Formula; Symmetry; System; Functional; Remark; net spin magnetisation per cell [μB]; Maximum atom-resolved spin moment [μB]
GaSb (gallium antimonide); -; Ru_Ga defect, 1 out of 16; GGA-PBEsol; doubtful; 0.400; 0.158
spinel cadmium indate; Fd-3m; Zn_In defect, 1 out of 16; r2SCAN+D3(BJ); -; 1; 0.117